Calculated properties

Q: What does r²SCAN give for the B-F pair (interstitial B and F on Cu's site) in Cu (space group Fm-3m) (108-site supercell) (remark: not checked against measurements; the lone B has another site of nearly the same energy; the interaction reaches far, so further shells and periodic images may matter; only an order of magnitude, with no vibrational entropy)?
A: The base-10 logarithm of the mass-action constant for pair formation at 100 °C (dilute solution, concentrations per host atom) is 12.8 and the base-10 logarithm of the mass-action constant for pair formation at 400 °C (dilute solution, concentrations per host atom) is 6.8.